Task: estimate the r2SCAN+rVV10 result for a surface O atom (bonded to 3 Hf; 3.7 Å below the adsorbate-free surface's top heavy atom) beside intact adsorbed HCHO on am-HfO2 with a surface OH concentration of 6.7 per nm² (adsorbate coverage of 0.84 per nm²) (remark: one small patch, and a learned potential made the glass; at best metastable, as a reacted form is lower; a bond of the surface opens).
Answer: shortest O–Hf bond 2.00 Å and length of the longest oxygen–hafnium bond 2.32 Å

Q: What does r2SCAN on r2SCAN+rVV10 geometries give for a Ti atom (bonded to 4 Br, and to 4 Mo of the surface) of intact adsorbed TiBr4 on pristine Mo(110) (adsorbate coverage of 0.89 per nm²) (remark: partly dissociated, with a bond stretched by over 18%; at best metastable, as a reacted form is lower)?
A: The net Bader charge of the titanium atom in the ground state is 1.21 e, the net Bader charge of the core-ionized titanium atom, core-hole charge included is 0.85 e and the screening electrons gained by the adsorbate with the core hole (Bader count, which overstates charge transfer) is 1.27.

Q: What does rev-vdW-DF2 give for adsorbed CH2OH on Al/Ru-terminated RuAl(110)?
A: The d(C_ads–Ru_surf), shortest is 2.12 Å, the d(C_ads–Al_surf), shortest is 2.50 Å, the d(H_ads–Ru_surf), shortest is 1.86 Å, the d(O_ads–Al_surf), shortest is 2.05 Å, the maximum C–H bond distance in the adsorbate is 1.19 Å and the internal C-O bond length of the adsorbate is 1.51 Å.

Task: estimate the RPBE//rev-vdW-DF2 result for C2H5* dissociation to CH3CH* and H* on C54-phase TiSi2(131) with mixed Si/Ti termination (indexed with a < b < c).
Answer: activation energy from the adsorbed reactant 0.88 eV